{"compound": "As2Sb2SeTe5", "space_group": "Cm", "method": "PET-OMAD-S (machine-learned potential)", "lowest ω_opt(Γ) (< 0 if imaginary) [cm⁻¹]": 32.10}
{"compound": "Zr3GeO8", "space_group": "Pmmm", "method": "rigid-ion Morse (force field)", "lowest ω_opt(Γ) (< 0 if imaginary) [cm⁻¹]": -28.43}
{"compound": "Ir3Al", "space_group": "#221", "method": "r2SCAN", "lowest ω_opt(Γ) (< 0 if imaginary) [cm⁻¹]": 98.04}
{"compound": "ordered CdS0.5Te0.5", "space_group": "#156", "system": "+3% biaxial strain in the (0001) plane, other dimensions held", "method": "LDA", "lowest ω_opt(Γ) (< 0 if imaginary) [cm⁻¹]": 35.70}
{"compound": "Na2FeVO4", "space_group": "C2/m", "method": "SevenNet-0 (machine-learned potential)", "lowest ω_opt(Γ) (< 0 if imaginary) [cm⁻¹]": 126.2}
{"compound": "YInP2", "space_group": "#123", "method": "LDA", "lowest ω_opt(Γ) (< 0 if imaginary) [cm⁻¹]": 31.63}
{"compound": "MgZn2O3", "space_group": "#156", "system": "at 4 GPa", "method": "PBEsol", "lowest ω_opt(Γ) (< 0 if imaginary) [cm⁻¹]": 79.55}
{"compound": "Ba3PbMn4O12", "space_group": "#164", "method": "PET-OMat-S (machine-learned potential)", "remark": "not the ground state", "lowest ω_opt(Γ) (< 0 if imaginary) [cm⁻¹]": -147.2}
{"compound": "MoSSe", "space_group": "P63mc", "system": "+1.6% biaxial strain in the (0001) plane", "method": "MACE-MPA-0+D3(BJ) (machine-learned potential)", "lowest ω_opt(Γ) (< 0 if imaginary) [cm⁻¹]": 23.48}
{"compound": "Au3CuSn4", "space_group": "P2/m", "method": "PET-OMat-S (machine-learned potential)", "lowest ω_opt(Γ) (< 0 if imaginary) [cm⁻¹]": 31.69}
{"compound": "ordered In0.5Ga0.5P0.5As0.5", "space_group": "#160", "system": "+1.5% biaxial strain in the (0001) plane", "method": "LDA", "lowest ω_opt(Γ) (< 0 if imaginary) [cm⁻¹]": 54.69}
{"compound": "ordered In0.5Ga0.5As0.5Sb0.5", "space_group": "#160", "method": "PET-OMat-S (machine-learned potential)", "lowest ω_opt(Γ) (< 0 if imaginary) [cm⁻¹]": 40.90}
{"compound": "α-alane (AlH3)", "system": "at 3 GPa", "method": "r2SCAN", "lowest ω_opt(Γ) (< 0 if imaginary) [cm⁻¹]": 328.5}
{"compound": "In2AlSb2As", "space_group": "#156", "system": "-1.2% biaxial strain in the (0001) plane", "method": "PET-MAD-S 1.6 (machine-learned potential)", "lowest ω_opt(Γ) (< 0 if imaginary) [cm⁻¹]": 33.47}
{"compound": "TiNbO4", "space_group": "#31", "method": "SevenNet-l3i5 (machine-learned potential)", "lowest ω_opt(Γ) (< 0 if imaginary) [cm⁻¹]": 70.09}
{"compound": "zinc-blende Si0.5Ge0.5", "system": "+2% uniaxial strain along [111]", "method": "LDA", "lowest ω_opt(Γ) (< 0 if imaginary) [cm⁻¹]": 404.8}
{"compound": "Ga2AlSbAs2", "space_group": "#156", "method": "PET-MAD-S 1.6 (machine-learned potential)", "lowest ω_opt(Γ) (< 0 if imaginary) [cm⁻¹]": 51.36}
{"compound": "NiSc", "space_group": "#221", "system": "-3% biaxial strain in the (001) plane", "method": "PBEsol", "lowest ω_opt(Γ) (< 0 if imaginary) [cm⁻¹]": 210.8}
{"compound": "WSe2", "system": "freestanding sheet", "method": "LAK", "lowest ω_opt(Γ) (< 0 if imaginary) [cm⁻¹]": 171.9}
{"compound": "Ba2YNbO6", "space_group": "Fm-3m", "system": "+1.5% biaxial strain in the (110) plane", "method": "PBE", "lowest ω_opt(Γ) (< 0 if imaginary) [cm⁻¹]": -88.59, "ε∞ (isotropic average)": 4.798, "static refractive index n(0) averaged over directions": 2.191}
{"compound": "GeSi2", "space_group": "#156", "system": "-3% uniaxial strain along [0001], other dimensions held", "method": "PBEsol", "lowest ω_opt(Γ) (< 0 if imaginary) [cm⁻¹]": 65.24}
{"compound": "LiBiTi2O6", "space_group": "Pmm2", "method": "PBE", "lowest ω_opt(Γ) (< 0 if imaginary) [cm⁻¹]": 63.60}
{"compound": "InGa3N4", "space_group": "P3m1", "method": "r2SCAN", "lowest ω_opt(Γ) (< 0 if imaginary) [cm⁻¹]": 80.32}
{"compound": "SnPbO3", "space_group": "#38", "method": "MACE-MPA-0 (machine-learned potential)", "lowest ω_opt(Γ) (< 0 if imaginary) [cm⁻¹]": -59.26}